compound & symmetry & system & method & remark & result & expt. \\
\hline
TiCoAl & Cmcm & (001) surface, 8.0 Å film & r²SCAN & - & average nearest-neighbor distance ⟨d$_{NN}$⟩ 2.372 Å; slab thickness between the outermost nuclei 6.166 Å; minimum interatomic distance 2.289 Å & - \\
cubic KO$_{3}$Ta & - & Al$_{Ta}$ defect, sublattice concentration 1/8 & WC & doubtful: it includes the strain energy of another functional's geometry & ΔE$_{sub}$ 5.33 eV & - \\
FLuS(11-20) surface & #166 & thickness t = 5.8 Å & HSE & - & computed energy band gap 3.39 eV & - \\
GeMg$_{4}$O$_{8}$Si & #156 & - & r2SCAN+D3(BJ) & - & electron effective mass 0.44 m_e & - \\
Ba$_{4}$NiO$_{8}$Sb & #10 & Lu$_{Ba}$ defect (site 2 of 2), sublattice concentration 1/8 & PBEsol+SOC & - & net spin magnetic moment per cell 2.999 μB; maximum atom-resolved spin moment 1.160 μB; max. abs. orbital moment on a single atom 0.102 μB & - \\
AsS$_{3}$Sb & #62 & Se$_{S}$ defect (2-fold site), sublattice concentration 1/24 & HSE06+D3(BJ) & - & computed largest energy gap near the Fermi level 1.709 eV; computed electronic gap between occupied and empty levels 1.709 eV & AsS3Sb (amorphous): optical gap 1.93 eV (film, 298 K, indirect allowed Tauc fit, as-prepared, optical transmission) \\
AlIrSc$_{2}$ & #225 & Ta$_{Sc}$ defect, sublattice concentration 1/16 & TPSS & doubtful: it includes the strain energy of another functional's geometry & ΔE$_{sub}$ 1.18 eV & - \\
La$_{3}$N$_{6}$V$_{2}$ & #139 & - & r2SCAN+SOC & - & DOS near E$_{F}$ (about ±0.4 eV) 0.234 states/eV per atom & - \\
RbNa2Au3BiSb & R3m & - & DFT-LDA & - & mean atomic volume 25.3 Å3/atom & - \\
Br$_{4}$CrLi & #10 & - & vdW-DF-C09 & - & net magnetic moment μ 0.50 μ_B/atom & - \\
MgAu7Al2 & I4/mmm & (110) surface, 4.3 Å film & r²SCAN & - & surface energy σ 0.85 J/m^2 & - \\
B$_{2}$CaIr$_{2}$(010) surface & #70 & thickness t = 9.2 Å & rMS-RPBEl & - & DOS near E$_{F}$ (about ±0.2 eV) 0.398 states/eV per atom & - \\